DFT results

ωB97X-D3(BJ) gives the gas-phase ligand-exchange reaction WOF4 + In(CH3)3 → WO(CH3)F3 + In(CH3)2F a reacting W-F bond length in reactant 1 of 1.85 Å, a Mayer bond order of the reacting W-F bond in the first reactant of 1.02, a Hirshfeld charge of W in the first reactant of 1.01 e, a reacting In-C bond distance in reactant 2 of 2.15 Å, a Mayer bond order in reactant 2 of the In–C bond involved in the reaction of 1.03 and a Hirshfeld charge at the In center of the second reactant of 0.60 e.